With hybrid DFT (HSE06), we obtain for C on O's site next to Sr on Hf's site in HfZrO4 (Pc) (polar orthorhombic phase, Hf and Zr in alternate (001) planes, charge -1, spin 1/2, on the O site with 2 Hf and 1 Zr at a mean 2.11 Å, about C1 symmetry, nucleus: O with 2 Hf at 2.13 to 2.28 Å and 2 Zr at 2.18 to 2.20 Å, 2.62 Å from the atom with the most spin) a smallest-magnitude principal value of the ¹⁷O hyperfine tensor of -10.3 MHz, a principal component of A(¹⁷O) with the second-largest magnitude of -10.6 MHz, a principal component of A(¹⁷O) with the largest absolute value of -23.3 MHz and a core correction A1c to the ¹⁷O Fermi-contact hyperfine coupling of 3.22 MHz.
Calculations on an O atom (bonded to 3 Al at 1.76 to 1.84 Å; 2.2 Å from the defect's centre; 2.8 Å into the amorphous Al2O3 from the interface) at an O vacancy (charge +2; 4.4 Å into the amorphous Al2O3 from the interface) in a stack of amorphous Al2O3 film on a β-Ga2O3(-201) substrate with PBEsol ΔSCF on HSE06 geometries (remark: atoms' shifts narrowly missed their lab check; one small model of the interface; the glass has partly ordered) yield an O 1s core-level shift relative to the same atom in the defect-free structure of 2.15 eV, an O 1s ΔBE, initial-state part (with defect minus without, same atom) of 2.16 eV and a final-state term of ΔEB(O 1s) relative to the same atom in the defect-free model of -0.01 eV.
Calculations on a Ga atom (bonded to 4 O at 1.89 to 2.01 Å and 1 S at 2.24 Å; bonded to the added S; 0.7 Å into the amorphous InGaZnO4 from the interface) at an O vacancy with added S (charge 0; 2.6 Å into the amorphous InGaZnO4 from the interface) in a stack of non-crystalline Al2O3 layer over a non-crystalline InGaZnO4 underlayer with r2SCAN ΔSCF on HSE06 geometries (remark: atoms' shifts narrowly missed their lab check; one small model of the interface) yield a Ga 2p chemical shift from the average binding energy in the bulk-like region of the amorphous InGaZnO4 in the absence of the defect of -0.12 eV.
With rev-vdW-DF2, we obtain for AlCl3 on Al/Rh-terminated RhAl(110) in the presence of preadsorbed chlorine (5.9 × 10¹⁴ atoms/cm²) (surface cell area 1.01 nm²) (remark: an adsorbed state may be short-lived) a minimum adsorbate–surface Al–Rh distance of 2.47 Å, a shortest bond from adsorbate Al to surface Al of 3.00 Å, a minimum adsorbate–surface Cl–Al distance of 2.40 Å and a largest Al-Cl bond length inside the adsorbate of 2.30 Å.
With detailed balance with unit sticking on optB88-vdW//rev-vdW-DF2, we obtain for MoO2I2 adsorbed on Mo/Si-terminated tetragonal MoSi2(110) (remark: the same calculation in rev-vdW-DF2 missed its lab check on binding energies) a lg(k_des/s⁻¹) at T = 200 °C of -28.2, a lg(k_des/s⁻¹) at T = 300 °C of -20.1 and a lg(k_des/s⁻¹) at T = 400 °C of -14.5.
Calculations on a Zn atom (bonded to 4 O; 3.78 Å from the defect) at an O vacancy holding one H (charge +1; as H on metal; the missing O was bonded to 2 Ga and 1 Zn; nearest metals Ga at 1.8 Å, Zn at 2.0 Å, Ga at 2.8 Å, Ga at 3.5 Å and Ga at 3.6 Å) in amorphous Ga-Zn oxide (Ga:Zn = 1:1) with HSE06 on r2SCAN geometries (remark: such values missed their lab check; a learned potential made the glass) yield an electric quadrupole interaction constant C_Q(⁶⁷Zn) of 36.5 MHz.
With DFT (r2SCAN), we obtain for Zn2SnO4 (P4122) containing 7.7×10²⁰ cm⁻³ substitutional Ce on Zn sites (3.12% site fraction) (periodically repeated neutral dopants, site with 4 O neighbors, r2SCAN lattice constants of the pristine host, no SOC) (remark: not checked against measurements; the relaxation didn't fully converge; the Fermi level is uncertain) an EF relative to the CB edge of 0.937 eV.
With transition-state theory on rev-vdW-DF2//r2SCAN+rVV10, we obtain for the reaction OH* → O* + H* (ligand's decomposition on a metal; following H2O → OH* + H) on adsorbate-free Ta(110) (1.23 nm² surface cell) (remark: not checked against measurements) a log10 of k in 1/s for the activated step at a temperature of 100 °C of 6.0, a log10 of k in 1/s for the activated step at a temperature of 200 °C of 7.5, a log10 of k in 1/s for the activated step at a temperature of 300 °C of 8.5 and a log10 of k in 1/s for the activated step at a temperature of 400 °C of 9.2.
With TASK, we obtain for interstitial O near the interface of amorphous HfO2 on amorphous SiO2 (2.1 Å into the amorphous HfO2 from interface 2, bonded to 1 Hf + 1 Si at charge 0, bonded to 2 Hf + 1 Si at charge -2) (remark: one site in one model; a metastable level in HSE06; its depth differs with its charge; the same calculation in HSE06 missed its lab check) a -1/-2 trap level above the valence band edge of amorphous HfO2 of 0.81 eV.
With DFT (r2SCAN), we obtain for a Ga atom (bonded to 5 O; 3.47 Å from the defect) at an O vacancy holding two H (charge +2; as one H on metal and a hydroxyl; the missing O was bonded to 3 Ga; nearest metals Ga at 1.8 Å, Ga at 2.0 Å, Ga at 2.2 Å, Ga at 3.1 Å and Zn at 3.6 Å) in a-GaZnO (Ga:Zn = 5:1) (remark: not checked against measurements; a learned potential made the glass; without the cell's charged background, about 0.2 eV higher per unit of positive charge; with the core hole its sign may differ) an initial-state Ga 1s core-level binding energy shift relative to the Ga average in the defect-free film of -0.11 eV and a defect-induced initial-state shift in the Ga 1s binding energy of the same atom of 0.02 eV.
With HSE06 on r2SCAN geometries, we obtain for an O atom (bonded to 1 In and 2 Ga; 2.52 Å from the defect) at an O vacancy holding two H (charge +2; as one H on metal and a hydroxyl; the missing O was bonded to 1 In and 2 Ga; nearest metals Ga at 2.0 Å, Ga at 2.1 Å, In at 2.4 Å, In at 3.0 Å and Ga at 3.7 Å) in a-InGaO (In:Ga = 2:1) (remark: such values missed their lab check; a learned potential made the glass) a ¹⁷O QCC (C_Q) of 5.32 MHz.
With DFT (PBEsol), we obtain for ordered Cr-for-Ti substitution (1 per 8 Ti sites) in titanium mononitride (Fm-3m) (neutral Ti7CrN8 cell of symmetry Fm-3m, in tension along [100], other stresses relaxed) (remark: not checked against measurements; earlier instabilities weren't tested; the pure host has one before its peak) an ideal strength in tension (first peak of the true stress vs. strain curve) of 30.3 GPa, an engineering strain at the peak of the tensile stress–strain curve of 17.5 % and a Δσ_ideal/σ_ideal(pure host) of -14.6 %.